DFT results

Within ωB97M-V/SMD//B3LYP-D4 with no outer waters, the neutral complex [Mg(NO3)(OH)(H2O)4] in water (octahedral, singlet, ligand bound by 1 O; ligand, in any protonation state: nitrate) is found to have an IAO charge on Mg of 1.65 e, an IAO charge on the NO3 ligand of -0.89 e, a mean IAO charge of the aqua ligands of 0.04 e, an IAO fragment charge of the hydroxido ligand of -0.90 e and an IAO partial charge of the most positively charged hydrogen atom of 0.430 e.